[WC] tetragonal Co2Ni3 (space group I4/mmm): net moment = 1.08 μB per atom
[LDA] orthorhombic Fe3PtPdNi7 (space group Pmmm), +5.4% shear deformation between [010] and [001]: net moment = 1.14 μB per atom
[HSE06] cubic ErAuCu4 (space group F-43m): net moment = 0.55 μB per atom
[TM] rhombohedral Ni4Sn (space group R-3m): net moment = 0.38 μB per atom
[PBEsol+SOC] hexagonal Fe5Si (space group P-62m): net moment = 0.73 μB per atom
[LDA] tetragonal FeRh4AuGa2 (space group P4/mmm): net moment = 0.57 μB per atom
[PBEsol] CrGa (space group Pm-3m), -1.6% uniaxial strain along [111]: net moment = 0.00 μB per atom
[r²SCAN] rhombohedral CsTiS2 (space group R3m): net moment = 0.25 μB per atom
[r²SCAN] tetragonal Pt4NiCu3 (space group P4/mmm): net moment = 0.23 μB per atom
[r2SCAN+rVV10] C2H8CoN2O4Te2 (space group P21/c), at 8 GPa: net moment = 0.16 μB per atom
[PBEsol] tetragonal Pu (space group I4/mmm): net moment = 0.00 μB per atom
[BEEF-vdW] beta-U3O8: net moment = 0.18 μB per atom
[r²SCAN] trigonal Mn3NbZn8 (space group P3m1): net moment = 0.79 μB per atom
[PBEsol] trigonal Mn2Al2Si (space group P-3m1): net moment = 0.66 μB per atom
[PBEsol] hexagonal Ni3In, P = 12 GPa: net moment = 0.11 μB per atom
[PBEsol] langasite Ba3Fe3Si2TaO14, ferromagnetic alignment: net moment = 0.65 μB per atom